compound, space group, theory, result
Mg2Zr3Pd3, P63/mcm, r²SCAN, field gradient Vzz (Mg) 0.14 ×10²¹ V/m²; field gradient's asymmetry (Mg) 0.00; quadrupole coupling size (Mg) 0.680 MHz; highest NQR line (Mg) 0.204 MHz; field gradient Vzz (Zr) -2.99 ×10²¹ V/m²; field gradient's asymmetry (Zr) 0.75
CaNi9Zn2, P4/mbm, r²SCAN, magnetisation 0.39 T; spin polarisation at Fermi level -45 %
tridymite-type AlPO4, P63mc, r²SCAN, electron effective mass 0.63 m_e
YGe2TaO8, I-4m2, r2SCAN + spin-orbit coupling, valence spin splitting 0.00 meV; conduction spin splitting 17 meV; conduction spin splitting coefficient α 0.22 eV Å